Calculated properties

At the scalar-relativistic Hartree-Fock level, an isolated neutral K–Sr atom pair (lowest electronic state found, spin-unrestricted) (remark: unlike r2SCAN's) shows a net number of unpaired spins (0.9 Å apart) of 5, a net number of unpaired spins (1.1 Å apart) of 5 and a net number of unpaired spins (1.2 Å apart) of 3. At the PBEsol ΔSCF on r2SCAN+rVV10 geometries level, an O atom (bonded to H and C, and to Ir of the surface) of intact adsorbed CF3COOH on (2×2)-O_fcc/Ir(111) at θ_O = 0.25 (coverage 0.98 per nm²) (remark: not checked against measurements; at best metastable, as a reacted form is lower; a bond of the surface opens) shows a core-level O 1s binding-energy shift (relative to O bonded to H and C in gaseous CF3COOH, after adding the adsorbate-free surface's work function) of -4.03 eV. At the harmonic transition-state theory on rev-vdW-DF2 level, the reaction H2O* + I* → HI* + OH* on Cu(111) (remark: this method missed its lab check on barriers) shows a log10 of the forward rate constant in s⁻¹ (200 °C, per site at unit coverages) of -4.1, a log10 of the forward rate constant in s⁻¹ (300 °C, per site at unit coverages) of -1.2, a log10 of the forward rate constant in s⁻¹ (400 °C, per site at unit coverages) of 0.8 and a log10 of the backward rate constant in s⁻¹ (300 °C, per site at unit coverages) of 12.2. According to r2SCAN-D4//ωB97X-D3(BJ), the appearance of F⁺ from gaseous GeF(OH)₂ under electron impact (co-products: Ge(OH)₂ + 2 e⁻) (remark: not checked against measurements) has a thermochemical threshold energy at 0 K of 20.82 eV.